Ba2HfRuO6 (P4/mmm, No. 123), fluorine atom occupying an oxygen lattice site (F_{O}) (next to 2 Ru), with 16.7% fluorine
functional: DFT-r2SCAN
remark: not the ground state
density of states within about 0.4 eV of the Fermi level: 0.198 states/eV per atom

Ti2CN (P4/mmm, No. 123)
functional: DFT (LDA)
density of states within about 0.4 eV of the Fermi level: 0.317 states/eV per atom

B20 nickel monosilicide (P2_13, No. 198), copper atom occupying a nickel lattice site (Cu_{Ni}), with 6.25% copper
functional: DFT-r2SCAN
density of states within about 0.4 eV of the Fermi level: 0.353 states/eV per atom

HfZrTiN3 (P3m1, No. 156), neutral missing hafnium atom (v_{Hf}), 24-atom host supercell
functional: DFT-PBE
density of states within about 0.4 eV of the Fermi level: 0.313 states/eV per atom